DFT (LDA) run on GaS in R3̄m, no. 166, +1.2% biaxial strain in the (0001) plane finished: lowest q = 0 optical phonon frequency ν_opt (minus sign if imaginary) = 72.99 cm^-1